DFT results

## orthorhombic In$_6$AlBN$_2$P$_6$ in Imm2, #44
DFT (r2SCAN) results
enthalpy of mixing ΔH$_{mix}$ from the Amm2 end members In$_3$AlNP$_3$ and In$_3$BNP$_3$: 3.609 meV atom⁻¹